DFT results

Formula & Symmetry & System & measured & Functional & Remark & Result \\
\hline
trigonal Fe-Co-Pd compound Fe$_{2}$Co$_{3}$Pd$_{3}$ & P3m1, trigonal & - & - & PBEsol & - & density of states within about 0.4 eV of the Fermi level 1.072 states/eV per atom; spin polarisation near the Fermi level -52.17 %; largest spin moment on one atom 2.792 μB \\
monoclinic Hf$_{2}$Se$_{3}$Te & C2/m, monoclinic & point defect $\mathrm{I_{Te}}$, 1 in 4 & - & optB88-vdW & - & density of states within about 0.4 eV of the Fermi level 0.254 states/eV per atom \\
Sr2PdNiAs4 & Pm & - & - & MS-PBEl & doubtful: the average over energy may be far from the value at the Fermi level itself, and can even change the other way & density of states within about 0.4 eV of the Fermi level 0.379 states/eV per atom \\
1T-PtSe$_{2}$ & P$\bar{3}$m1, trigonal & - & - & LDA & - & density of states within about 0.4 eV of the Fermi level 0.268 states/eV per atom \\
tetragonal V-W-Cr compound VWCr$_{2}$ & P4/mmm, tetragonal & point defect $\mathrm{Zr_{W}}$, 1 in 8 & - & r2SCAN & doubtful: the average over energy may be far from the value at the Fermi level itself, and can even change the other way & density of states within about 0.4 eV of the Fermi level 0.695 states/eV per atom \\
TaWSSe3 & P-6m2 & Nb substituting for Ta, 1 in 6 & - & optPBE-vdW & - & density of states within about 0.4 eV of the Fermi level 0.431 states/eV per atom \\
trigonal potassium tantalum iron oxide K$_{3}$Ta$_{2}$FeO$_{9}$ & P$\bar{3}$m1, trigonal & point defect $\mathrm{v_{K}}$[0] (site 1 of 2), 30-atom cell & - & PBEsol & - & density of states within about 0.4 eV of the Fermi level 0.284 states/eV per atom; spin polarisation near the Fermi level -45.68 %; net spin moment of the cell 6.998 μB; largest spin moment on one atom 2.078 μB \\
tetragonal Nb-Rh compound NbRh & P4/mmm, tetragonal & point defect $\mathrm{Pd_{Rh}}$, 6.25% Pd & - & HSE12s & - & density of states within about 0.4 eV of the Fermi level 0.679 states/eV per atom \\
Sr3YZn4 & P4/mmm & - & - & r2SCAN & - & density of states within about 0.4 eV of the Fermi level 0.646 states/eV per atom \\
monoclinic Y$_{4}$GeBi$_{2}$Te & P2/m, monoclinic & point defect $\mathrm{As_{Te}}$, 1 in 4 & - & optB88-vdW & - & density of states within about 0.4 eV of the Fermi level 0.250 states/eV per atom \\
hexagonal NbW$_{3}$S$_{4}$Se$_{4}$ & P$\bar{6}$m2, hexagonal & point defect $\mathrm{W_{Se}}$[0] (site 2 of 2), 36-atom cell & - & rev-vdW-DF2 & - & density of states within about 0.4 eV of the Fermi level 0.325 states/eV per atom \\
NbMo7 & R-3m & Ta substituting for Nb, 1 in 4 & - & LDA & - & density of states within about 0.4 eV of the Fermi level 0.568 states/eV per atom \\
Rb2TcF6 & P-3m1 & neutral Rb vacancy, 27-atom cell & - & r2SCAN & doubtful: the average over energy may be far from the value at the Fermi level itself, and can even change the other way & density of states within about 0.4 eV of the Fermi level 0.963 states/eV per atom \\
CdI2-type PdTe$_{2}$ & - & point defect $\mathrm{Se_{Te}}$, 1 in 36 & - & PBEsol & - & density of states within about 0.4 eV of the Fermi level 0.473 states/eV per atom \\
orthorhombic Ca-Ag compound CaAg$_{2}$ & Imma, orthorhombic & point defect $\mathrm{Y_{Ca}}$, 1 in 8 & - & PBEsol & - & density of states within about 0.4 eV of the Fermi level 0.454 states/eV per atom \\
L12 FePd3 & Pm-3m & - & ordered moment = 2.73 μB (AuCu3 type, for Fe, literature value, atomic order possibly incomplete) & WC & - & density of states within about 0.4 eV of the Fermi level 0.954 states/eV per atom; spin polarisation near the Fermi level -50.61 %; largest spin moment on one atom 3.237 μB \\
hexagonal Sc-Pd-Ni-Sn compound Sc$_{3}$Pd$_{2}$NiSn$_{3}$ & P$\bar{6}$2m, hexagonal & point defect $\mathrm{Sc_{i}}$[0], 27-atom cell & - & vdW-DF-C09 & - & density of states within about 0.4 eV of the Fermi level 0.498 states/eV per atom \\
monoclinic Au$_{4}$SiSb$_{11}$Se$_{12}$ & Cm, monoclinic & - & - & BEEF-vdW & - & density of states within about 0.4 eV of the Fermi level 0.338 states/eV per atom \\
tetragonal Hf-Ir-Ga compound HfIrGa$_{5}$ & P4/mmm, tetragonal & point defect $\mathrm{Ge_{Ga}}$ (12-fold site), 5% Ge & - & PBEsol & - & density of states within about 0.4 eV of the Fermi level 0.362 states/eV per atom \\
orthorhombic NbWS$_{3}$Te & Pmm2, orthorhombic & point defect $\mathrm{Fe_{W}}$ (6-fold site), 25% Fe & - & LDA & - & density of states within about 0.4 eV of the Fermi level 0.414 states/eV per atom \\
hexagonal V$_{4}$InC$_{2}$As & P$\bar{6}$m2, hexagonal & - & - & HSE06 & - & density of states within about 0.4 eV of the Fermi level 0.437 states/eV per atom \\
cubic Mg-Zr-Ir compound Mg$_{3}$ZrIr$_{4}$ & Im$\bar{3}$m, cubic & point defect $\mathrm{v_{Mg}}$[0], 32-atom cell & - & HSE06 & doubtful: the average over energy may be far from the value at the Fermi level itself, and can even change the other way & density of states within about 0.4 eV of the Fermi level 0.288 states/eV per atom \\
monoclinic NbSi$_{3}$C$_{4}$ & Pm, monoclinic & point defect $\mathrm{P_{C}}$ (site 1 of 8), 1 in 16 & - & HSE06 & - & density of states within about 0.4 eV of the Fermi level 0.130 states/eV per atom \\
tetragonal molybdenum nickel silicide MoNi$_{2}$Si$_{2}$ & P4/mbm, tetragonal & - & - & r2SCAN+SOC & - & density of states within about 0.4 eV of the Fermi level 0.212 states/eV per atom \\